Calculated properties

Compound; Space group; Functional; Remark; Energy above the hull (EAH) [meV per atom]; ρ [g cm⁻³]
SmZnAsO; P4/nmm, #129; r2SCAN meta-GGA; 4f levels left out; 0.0; 7.11